Computed values

1. reaction Mo((CH3)3CN)2(N(CH3)2)2* → Mo((CH3)3CN)2(CH3NCH2)(N(CH3)2)* + H* on Mo(110) precovered with 9.1 NH per nm², supercell area of 1.75 nm²: harmonic transition-state theory on rev-vdW-DF2 (remark: this method missed its lab check on clean surfaces' barriers; the layer rearranges into a higher form than its reference, and a lower one may exist; may be too fast, as any rise to the separated fragments isn't counted) log₁₀ of the reaction probability per gas-surface collision at 300 °C, without blocking by the layer -11.0
2. reaction AlH3(N(CH3)3)* → AlH2(N(CH3)3)* + H* on Ru(0001) precovered with 13.8 Al per nm², supercell area of 1.02 nm²: harmonic transition-state theory on rev-vdW-DF2 (remark: this method missed its lab check on clean surfaces' barriers; the surface itself rearranges; no saddle, as the path falls straight to the products; may be too fast, as any rise to the separated fragments isn't counted; further bonds break past the saddle) log10 of the probability of reaction per surface impingement from the gas at 300 °C 0.0
3. the reaction Si2H6* → 2 SiH3* on Si-terminated tetragonal MoSi2(112) precovered with 12.1 O per nm², 1.24 nm² cell: harmonic transition-state theory on RPBE//rev-vdW-DF2 (remark: the layer has a lower arrangement that the search missed; the surface itself rearranges; the layer rearranges into a lower form than its reference; may include a further rebuilding of the surface; only an estimate, as no saddle converged) log₁₀ of the reaction probability per gas-surface collision at 300 °C, without blocking by the layer -29.1
4. surface reaction N₂H₄(ads) → 2 NH₂(ads) on Rh(111) with 1.9 preadsorbed acetylacetonate ligands per nm², 1.57 nm² cell, acac: acetylacetonate: harmonic transition-state theory on optB88-vdW//rev-vdW-DF2 (remark: the same calculation in rev-vdW-DF2 missed its lab check on clean surfaces' barriers; any barrier to entering the layer is left out) log₁₀ of the reaction probability per gas-surface collision at 300 °C, without blocking by the layer 0.0